Simulation summary

HSE06 gives a Rh_Cu center (site 2 of 2) in Cu2ZnGeTe4 (I-4) (site fraction 1/8) (remark: doubtful: it includes the strain energy of another functional's geometry) a substitutional energy of 1.1 eV.
r2SCAN gives F substituting for O (site 2 of 3) in Na3NpO4 (Fmmm) (1 in 16) (remark: doubtful: it includes the strain energy of another functional's geometry) a substitutional energy of -0.6 eV.
HSE06 predicts that a Cd_Ga center in TlSe-type In0.5Ga0.5Se (I4/mcm) (site fraction 1/8) (remark: doubtful: it includes the strain energy of another functional's geometry) has a substitutional energy of 1.0 eV.
LDA predicts that a Se_Br center in RbZn2BO3Br2 (R32) (site fraction 1/8) (remark: doubtful: it includes the strain energy of another functional's geometry) has a substitutional energy of 3.1 eV.
HSE06 predicts that Li substituting for V in corundum-type V2O3 (R-3c) (1 in 16) has a substitutional energy of 2.4 eV.
r²SCAN+rVV10 predicts that Nb substituting for Ge in Mn2CoGe (F-43m) (1 in 8) has a substitutional energy of 0.4 eV.
r2SCAN gives an Y_Ti center in Ti2Ag (I4/mmm) (site fraction 1/18) a substitutional energy of 0.8 eV.
r2SCAN gives a Ga_B center in a sheet of AgBSe2 (site fraction 1/8) a substitutional energy of -0.9 eV.
PBEsol gives Nb substituting for Si in orthorhombic ZnSiN2 (Pna21) (1 in 8) a substitutional energy of 3.0 eV.
revTPSS predicts that a Sb_As center in Ge2As2Te5 (P-3m1) (site fraction 1/8) (remark: doubtful: it includes the strain energy of another functional's geometry) has a substitutional energy of -0.3 eV.
r²SCAN+rVV10 predicts that Sn substituting for Hg in zinc-blende HgSe (F-43m) (1 in 16) has a substitutional energy of 0.4 eV.
r2SCAN predicts that a Sn_In center (next to 4 Sb) in In3NSb2 (I-4m2) (site fraction 1/15) has a substitutional energy of 0.4 eV.
rVV10 predicts that a Sn_Te center in stannite Cu2HgSiTe4 (I-42m) (site fraction 1/16) (remark: doubtful: it includes the strain energy of another functional's geometry) has a substitutional energy of 1.0 eV.
MACE-MPA-0 (machine-learned potential) predicts that a Fe_Nb center in A15 niobium-germanium (site fraction 1/24) has a substitutional energy of 0.6 eV.
PET-OMat-S (machine-learned potential) predicts that an In_Zr center in ZrNbNO3 (P2_1) (site fraction 1/4) has a substitutional energy of 6.6 eV.
PET-OMat-S (machine-learned potential) predicts that Ru substituting for Rh in Ti2Rh (I4/mmm) (1 in 9) has a substitutional energy of 0.2 eV.